With r²SCAN, we obtain for orthorhombic N8Si6Sr (Imm2) a formation energy from the elements of -1.3 eV/atom.